C4H8CuN2O4 (space group P21/c), at 4 GPa / r²SCAN+D3(BJ) / reciprocal of the direction-averaged inverse hole effective mass 3.435 m_e / largest local spin magnetic moment μ_spin 0.668 μ_B
Zn2SiO4-V (space group Imma), +3% biaxial strain in the (001) plane / rigid-ion Morse (force field) / E_strained − E_unstrained 15.15 meV atom⁻¹ / average in-plane stress (tensile positive) 7.910 GPa
Zr2Co3Ni (space group R-3m), +1.5% biaxial strain in the (10-10) plane / EAM (force field) / mean atomic volume 14 Å³/atom
Tl2AsBi (space group I-42d), under biaxial strain of +2.4% in the (110) plane / r2SCAN meta-GGA / average DOS within approximately ±0.2 eV of the Fermi level 0.149 states/eV per atom / E_strained − E_unstrained 7.945 meV atom⁻¹ / average in-plane stress (tensile positive) 1.438 GPa
Ta8NiC4S8 (space group R-3m) / r2SCAN meta-GGA (remark: doubtful) / mean atomic volume 15 Å³/atom
PdRh3Ni4As2P2 (space group Amm2) / r2SCAN meta-GGA / average DOS within approximately ±0.4 eV of the Fermi level 0.346 states/eV per atom / energy difference ΔE with respect to the I4mm ordered configuration -2.284 meV atom⁻¹
GaPbBi2 (space group Fm-3m) / HSE12s+SOC (remark: without LO-TO splitting) / highest Γ-point phonon frequency 63 cm^-1
C4H5Br3O3 (space group P-1), under 6 GPa pressure / PBEsol+D3(BJ) (remark: doubtful) / reciprocal of the direction-averaged inverse hole effective mass 1.753 m_e
C7H4Cl2O (space group P21), -3% biaxial strain in the (001) plane / HSE06+D3 (remark: doubtful) / reciprocal of the direction-averaged inverse hole effective mass 2.460 m_e
Cd5Hg2S6Se (space group R3m) / AK13 / theoretical Eg^dir 1.192 eV
L12 Pd3Sn (space group Pm-3m), -3% biaxial strain in the (001) plane / LAK / theoretical band gap 0.0 eV
BaSrSn2H12 (space group R-3m) / r2SCAN meta-GGA / reciprocal of the direction-averaged inverse hole effective mass 0.977 m_e
Cr3Co (space group Pm-3n) / GGA-PBEsol / mean atomic volume 11 Å³/atom
rock-salt neptunium monosulfide / PBEsol+SOC (remark: doubtful: the average over energy may be far from the value at the Fermi level itself, and can even change the other way) / average DOS within approximately ±0.2 eV of the Fermi level 2.580 states/eV per atom
TaW3SSe7 (space group P3m1), -1.5% uniaxial strain along [11-20], other dimensions held / r²SCAN+D3(BJ) / average DOS within approximately ±0.4 eV of the Fermi level 0.199 states/eV per atom / E_strained − E_unstrained 3.022 meV atom⁻¹ / uniaxial stress σ (positive in tension) -3.120 GPa
Ca4NiSe5 (space group R-3m) / HSE06 hybrid DFT / magnetic moment per atom 0.2 Bohr magnetons per atom